Simulation summary

InAs (F-43m) with Zn replacing 3.7% of the In atoms (6.6×10²⁰ cm⁻³), regular array of uncharged dopant atoms, r2SCAN+rVV10-optimized cell of the undoped host, spin-orbit effects omitted
functional: HSE06 on r2SCAN geometries
remark: this method missed its lab check
increase in the optical gap ΔEg,opt: 0.399 eV
optical m* for p-type carriers: 0.458 mₑ
bare free-carrier plasmon energy: 1.41 eV

Fd-3m germanium host with aluminum impurities at 3.12% occupancy of the Ge site (1.4×10²¹ cm⁻³), periodic charge-neutral doping, pristine r2SCAN lattice constants, SOC not included, using the L-valley conduction band edge
functional: HSE06 on r2SCAN geometries
remark: this method missed its lab check
optical band gap widening (undoped host, same hole concentration, jellium background): 0.869 eV
hole optical mass in the jellium-doped pure host at equal carrier density: 0.317 mₑ
bare plasma frequency ωp of the pristine host at equal hole density in a uniform neutralising background: 2.44 eV